{"formula": "TiAlO3", "sg": "Pnma", "case": "+1.5% uniaxial deformation along [010]", "xc": "PBEsol", "magnetization M [μB/atom]": 0.20}
{"formula": "K2BaMnV2O8", "sg": "P-3m1", "case": "(11-20) in-plane biaxial strain of +2%", "xc": "HSE12", "magnetization M [μB/atom]": 0.36}
{"formula": "BaCo2Si", "sg": "P63/mmc", "case": "-1.2% biaxial strain in the (0001) plane", "xc": "LDA", "magnetization M [μB/atom]": 0.22}
{"formula": "Cr2Co3Cu", "sg": "P4/mmm", "xc": "r2SCAN", "magnetization M [μB/atom]": 0.45}
{"formula": "MnNi7", "sg": "I4/mmm", "xc": "r2SCAN", "magnetization M [μB/atom]": 1.03}
{"formula": "NaLiMnS2", "sg": "Cm", "xc": "B3PW91", "magnetization M [μB/atom]": 0.00}
{"formula": "Gd2CuO4", "sg": "I4/mmm", "case": "-1.6% uniaxial strain along [100]", "xc": "HSE06", "magnetization M [μB/atom]": 1.99}
{"formula": "ScMnSe3", "sg": "Pnma", "xc": "PBEsol", "magnetization M [μB/atom]": 0.80}
{"formula": "Fe2NiZnN", "sg": "P4/mmm", "xc": "SOGGA", "magnetization M [μB/atom]": 0.75}
{"formula": "BiFe2AlO6", "sg": "P4/mmm", "xc": "r2SCAN", "magnetization M [μB/atom]": 0.70}
{"formula": "Mn3As", "sg": "Pm-3n", "xc": "HSE06", "magnetization M [μB/atom]": 2.56}
{"formula": "Ta2MnS2Se4", "sg": "P3m1", "xc": "mBEEF", "remark": "doubtful: the cells may be in different spin or electronic states, so their differences needn't come from the stated change", "magnetization M [μB/atom]": 0.52}
{"formula": "Fe3In4", "sg": "C2/m", "case": "at p = 16 GPa", "xc": "PBEsol", "magnetization M [μB/atom]": 0.00}
{"formula": "Mn2GeSe4", "sg": "I-42m", "xc": "MVS", "magnetization M [μB/atom]": 0.00}
{"formula": "MnFeCoPt", "sg": "I-4m2", "case": "on the lattice of MnFeCoNi", "xc": "TM", "magnetization M [μB/atom]": 0.95}
{"formula": "Ta2Co3Ir", "sg": "R-3m", "xc": "PBEsol+SOC", "magnetization M [μB/atom]": 0.33}